Y,Cl-codoped polar orthorhombic ZrO2 (Pca2₁) with Y on 3.12% of cation sites and Cl on 1.56% of anion sites, stress-free, one quasi-random Zr31YO63Cl cell, single domain, axis 1 the long one and 3 along the polarization as counted from fluorite | LDA (remark: not checked against measurements) | stiffness matrix element C11 390 GPa | stiffness matrix element C22 376 GPa | stiffness matrix element C33 356 GPa | stiffness matrix element C23 127 GPa | stiffness matrix element C13 121 GPa | stiffness matrix element C12 162 GPa
wurtzite GaN with Sr on 4.17% of the cation sites and Ge on 4.17% of the cation sites, stress-free, one quasi-random Ga44Sr2Ge2N48 cell, single domain | HSE (remark: not checked against measurements) | stiffness matrix element C11 337 GPa | stiffness matrix element C12 128 GPa | stiffness matrix element C13 100 GPa | stiffness matrix element C33 366 GPa | stiffness matrix element C44 92 GPa
polar orthorhombic (Pca21) HfO2 with S on 3.12% of the anion sites, stress-free, Hf32O62S2 cell, single domain, axis 1 the long one and 3 along the polarization as counted from fluorite | HSE (remark: not checked against measurements) | stiffness matrix element C11 375 GPa | stiffness matrix element C22 389 GPa | stiffness matrix element C33 375 GPa | stiffness matrix element C23 127 GPa | stiffness matrix element C13 103 GPa | stiffness matrix element C12 149 GPa
Ce-substituted Pca2₁ HfO2, 12.5% of cation sites, (001) film at -2% biaxial strain, one quasi-random Hf28Ce4O64 cell, single domain, axis 1 the long one and 3 along the polarization as counted from fluorite | LDA (remark: not checked against measurements) | stiffness matrix element C11 448 GPa | stiffness matrix element C22 411 GPa | stiffness matrix element C33 435 GPa | stiffness matrix element C23 167 GPa | stiffness matrix element C13 165 GPa | stiffness matrix element C12 205 GPa
polar orthorhombic (Pca21) Hf0.75Zr0.25O2 with Ga on 12.5% of the cation sites and compensating vacancies on 3.12% of the O sites, stress-free, one quasi-random Hf21Zr7Ga4O62 cell, single domain, axis 1 the long one and 3 along the polarization as counted from fluorite | GGA-PBEsol (remark: not checked against measurements) | stiffness matrix element C11 306 GPa | stiffness matrix element C22 352 GPa | stiffness matrix element C33 356 GPa | stiffness matrix element C23 122 GPa | stiffness matrix element C13 93 GPa | stiffness matrix element C12 119 GPa